1. BaLuAgTe3 (Cmcm, no. 63): r²SCAN shear elastic modulus 20 GPa, elastic modulus (E) 51 GPa
2. Sc4SbTe3 (I4/mmm): r2SCAN+rVV10 shear elastic modulus 37 GPa, elastic modulus (E) 95 GPa
3. Y8Pt8O27 (P-4m2, no. 115): r²SCAN max. atomic moment 0.03 μ_B, magnetization 0.02 T, modulus of the electron spin polarization P(EF) 26 %
4. HfBi (Pnma, no. 62): r²SCAN ρ_calc 12.42 g/cm^3, energy relative to competing phases 65 meV per atom, atomisation energy per atom 4.51 eV per atom, DOS at EF 0.76 per eV per atom
5. Na2Sr2N (P-3m1, no. 164): r²SCAN magnetic moment 0.00 μ_B/atom
6. w-boron monoarsenide, carriers: holes: PBEsol, with HSE06's band energies acoustic-phonon contribution to the hole resistivity, to the nearest 5% 50 %, hole density-of-states effective mass (HSE06 bands) 0.33 m_e
7. TaW12ReS28 (Pm): an independent-particle absorption spectrum (r2SCAN, shifted to HSE06's gap) calculated blueshift of the optical absorption onset from the electronic band gap 0.76 eV, refractive-index anisotropy at 589 nm 1.042, real part of the complex refractive index at 589 nm 3.74
8. Sr2OsMoO6 (P21/c, no. 14): r2SCAN+U with independent particles and r2SCAN+U's gap difference in optical absorption threshold between polarizations 0.03 eV, ε∞ (IPA) 8.93, absorption coefficient at 589 nm 16.79 per μm, photovoltaic efficiency limit for an absorber thickness of 30 nm 12.2 %
9. RaSnF6 (R-3, no. 148), temperature: 300, mass of: Ra, mass: 137.3: Boltzmann equation in the hybrid HSE06, with Ra's mass set to 137.3 κC/(κP + κC) at room temperature (phonon BTE, HSE06, mass substitution on one element) 21.43 %, relative contribution of four-phonon processes to the scattering of heat-carrying modes at room temperature, from the HSE06 Boltzmann transport equation with the atomic mass of one element modified 30.2 %, κL-weighted median phonon MFP at room temperature (HSE06 BTE, one element's atomic mass modified) 3.6 nm, a-axis lattice thermal conductivity at room temperature (BTE, HSE06, atomic mass of one element modified) 1.14 W/(m·K), lattice thermal conductivity along the b axis at room temperature from the Boltzmann transport equation in HSE06 with the atomic mass of one element changed 1.14 W/(m·K), κ_lat,c (300 K, BTE, HSE06, mass substitution on one element) 1.38 W/(m·K)
10. Pt3In2Sb (C2/c, no. 15): r2SCAN+rVV10 magnetic moment 0.00 μ_B/atom
11. Cd2Te3I2Br2 (P-3m1): r2SCAN+D4 shear elastic modulus 10 GPa, elastic modulus (E) 25 GPa
12. Cs3Al3OSe4S (P21/c): r²SCAN maximum directional lattice thermal conductivity at room temperature from the Boltzmann transport equation with r2SCAN 0.56 W/(m·K)